Computed values

A missing Zn atom (v_Zn) in tetragonal As4BeGe2Zn [I-42m] (Δμ at the growth limit of lowest defect ΔH_f) was studied in r²SCAN with HSE06 band edges, where its formation energy with the Fermi level at midgap equals 1.98 eV.